With DFT-PBEsol, we obtain for a (110) slab of MgSc2Al (thickness of about 7 Å, with substitution of the outermost Mg by Ag) a density of states within about 0.2 eV of the Fermi level of 0.874 states/eV per atom.
Calculations on CoPdGeSi [P21] with DFT-PBE yield a density of states within about 0.2 eV of the Fermi level of 0.496 states/eV per atom.
With DFT (LDA), we obtain for the (110) surface of C1b NiMnSb (slab thickness = 4.1 Å) a density of states within about 0.2 eV of the Fermi level of 0.623 states/eV per atom and a largest spin moment on one atom of 3.916 μB.
Calculations on the (100) surface of TiNbO4 [I-4m2] (slab thickness = 5.9 Å) with DFT-PBE yield a density of states within about 0.2 eV of the Fermi level of 0.323 states/eV per atom, a spin polarisation near the Fermi level of 25.56 % and a largest spin moment on one atom of 0.318 μB.
With PBE+rVV10L, we obtain for a (100) slab of PdNi5 (film thickness ~8 Å, {110}-oriented with respect to the parent cubic axes, Pt in place of the outermost Ni) a density of states within about 0.2 eV of the Fermi level of 1.473 states/eV per atom, a spin polarisation near the Fermi level of -54.29 % and a largest spin moment on one atom of 0.762 μB.
With DFT-PBE, we obtain for the (010) surface of Nb6AsP5 [Imm2] (slab thickness = 15.1 Å) a density of states within about 0.2 eV of the Fermi level of 0.414 states/eV per atom.
With DFT (LDA), we obtain for the (100) surface of PtPdSi2 [Pmn21] (slab thickness = 3.5 Å) a density of states within about 0.2 eV of the Fermi level of 0.650 states/eV per atom.
With DFT-r2SCAN, we obtain for the (100) surface of NbWO4 [Cmmm] (slab thickness = 7.0 Å) a density of states within about 0.2 eV of the Fermi level of 0.763 states/eV per atom.
Calculations on the (111) surface of γ′-TiCo3 (slab thickness = 4.1 Å) with DFT-PBE yield a density of states within about 0.2 eV of the Fermi level of 1.153 states/eV per atom, a spin polarisation near the Fermi level of -49.58 % and a largest spin moment on one atom of 1.189 μB.
With AM05, we obtain for the (0001) surface of corundum-type V2O3 [R-3c] (slab thickness = 7.2 Å) a density of states within about 0.2 eV of the Fermi level of 0.685 states/eV per atom, a spin polarisation near the Fermi level of 46.94 % and a largest spin moment on one atom of 2.003 μB.
Calculations on the (010) surface of AuCuSn2 [Imm2] (16.0 Å film) with DFT-PBE yield a density of states within about 0.2 eV of the Fermi level of 0.463 states/eV per atom.
With DFT-PBE, we obtain for the (100) surface of FeB-type HfSi (slab thickness = 6.8 Å) a density of states within about 0.2 eV of the Fermi level of 0.434 states/eV per atom.